With PBEsol+DMFT, we obtain for Sc2FeAlC [P4/mmm] a largest lasting moment of a d shell in the paramagnet of 0.404 μB, a largest instantaneous moment of a d shell of 1.824 μB and a mass enhancement of the quasiparticles of 1.365.